Computed values

We ran r2SCAN+D3(BJ) on C18H18Br2N2O2 [P-1] (P = 2 GPa) and found that its calculated minimum vertical band gap is 3.514 eV.
We ran PBEsol on Mg2LaTaO6 [R3] and found that its calculated minimum vertical band gap is 4.313 eV.